Computed values

Q: What does LDA give for CaRh3SiGe [P-6m2, No. 187]?
A: The density of states within about 0.2 eV of the Fermi level is 0.374 states/eV per atom.

Q: What does LDA give for VW [Fd-3m]?
A: The density of states within about 0.2 eV of the Fermi level is 0.830 states/eV per atom, the mean Fermi velocity is 5.518 10⁵ m/s and the energy relative to the Cmmm structure is -14.60 meV/atom.

Task: estimate the r2SCAN-L result for Al2Ir [Pmmm, No. 47] (with the lattice vectors of Al2Cu) (remark: doubtful: it relaxed to a cell whose proportions differ from the given one's by over 8%).
Answer: density of states within about 0.2 eV of the Fermi level 0.334 states/eV per atom

Q: What does PBEsol give for Li2AuCuTe2 [P-6m2, No. 187]?
A: The density of states within about 0.2 eV of the Fermi level is 0.027 states/eV per atom, the shear modulus (Hill average) is 7.85 GPa, the Young's modulus (Hill average) is 22.22 GPa, the elastic constant C11 is 109.7 GPa, the elastic constant C12 is 95.03 GPa and the elastic constant C13 is 17.60 GPa.